Crystal & Space group & System & Method & Result \\
\hline
Zr6MnGe2 & P-62m & (11-20) surface, ending in 2 Zr over MnGe2 and, on the other side, ending in Zr over 2 Zr & r2SCAN & mean surface energy 1.73 J/m²; mean tensile surface stress averaged over directions 1.9 N/m \\
Mo5B2P & I4/mcm & (101) surface, ending in Mo over P and, on the other side, ending in B over Mo & r2SCAN & mean surface energy 2.87 J/m²; mean tensile surface stress averaged over directions 2.7 N/m \\
Y3Mg3Ir2Ag & P-62m & (10-10) surface, ending in Mg over Ir and, on the other side, ending in YMgAg over Mg & r2SCAN & mean surface energy 1.12 J/m²; mean tensile surface stress averaged over directions 0.7 N/m \\
B20 CoSi & P213 & (111) surface, ending in half a plane of Si over Co and, on the other side, ending in half a plane of Si over 3 Co & r2SCAN & mean surface energy 2.51 J/m²; mean tensile surface stress averaged over directions 1.7 N/m \\
Sn₇La₃ & #65 & (001) slab, terminated by 5 Sn, with La₃Sn₂ beneath and, on the other side, La₃Sn₂-terminated, with 5 Sn beneath & r2SCAN & mean surface energy 0.90 J/m²; mean tensile surface stress averaged over directions 0.7 N/m \\
Au₂Mg₃Sc & #26 & (011) slab, Mg-terminated, with Au beneath & r2SCAN & mean surface energy 1.07 J/m²; mean tensile surface stress averaged over directions 1.2 N/m \\
Mo₅Bi₁₄O₃₆ & #5 & (100) slab, O-terminated, with Bi, O and MoO₂ beneath and, on the other side, O-terminated, with Bi beneath & r2SCAN & mean surface energy 0.40 J/m²; mean tensile surface stress averaged over directions -0.6 N/m \\
ordered Sr₀.₇₅Ca₀.₂₅SnO₃ & #6 & (010) slab, SrCaO₂-terminated, with O beneath and, on the other side, O-terminated, with O and 2 Sn beneath & r2SCAN & mean surface energy 1.32 J/m²; filled surface states above valence top 0.22 eV; empty surface states below conduction bottom 0.97 eV; mean tensile surface stress averaged over directions 1.7 N/m \\
BaNb8O14 & Pbam & (110) surface, ending in half a plane of Ba2O2 over Nb & r2SCAN & mean surface energy 1.32 J/m²; mean tensile surface stress averaged over directions -0.4 N/m \\
Sc5Hf3N8 & R-3m & (0001) surface, ending in half a plane of Sc over 4 N & r2SCAN & mean surface energy 3.01 J/m²; mean tensile surface stress averaged over directions -0.2 N/m \\
Co2Al5 & P63/mmc & (10-11) surface, ending in Al over Al and 2 Co and, on the other side, ending in Al over 2 Co & r2SCAN & mean surface energy 1.93 J/m²; mean tensile surface stress averaged over directions 1.8 N/m \\
BiGaNi₂Zr₂ & #122 & (101) slab, Ni-terminated, with ZrBi, Ni and ZrGa beneath and, on the other side, ZrBi-terminated, with Ni and ZrGa beneath & r2SCAN & mean surface energy 1.71 J/m²; filled surface states above valence top 0.31 eV; mean tensile surface stress averaged over directions 1.7 N/m \\
Ir₃Rh & #139 & (101) slab, Rh-terminated, with Ir beneath and, on the other side, Ir-terminated, with Ir and Ir beneath & r2SCAN & mean surface energy 3.13 J/m²; mean tensile surface stress averaged over directions 3.3 N/m \\
L10 NiPt & P4/mmm & (100) surface, ending in Ni over Pt and, on the other side, ending in Pt over Ni & r2SCAN & mean surface energy 2.23 J/m²; mean tensile surface stress averaged over directions 0.7 N/m \\
NiScSi₃ & #65 & (001) slab, ScSi-terminated, with NiSi₂ beneath and, on the other side, NiSi₂-terminated, with ScSi beneath & r2SCAN & mean surface energy 1.82 J/m²; mean tensile surface stress averaged over directions 1.1 N/m \\
ordered GeSe₀.₅S₁.₅ & #8 & (401̄) slab, S-terminated, with S beneath and, on the other side, S-terminated, with Se beneath & r2SCAN+rVV10 & mean surface energy 0.13 J/m²; mean tensile surface stress averaged over directions 0.0 N/m \\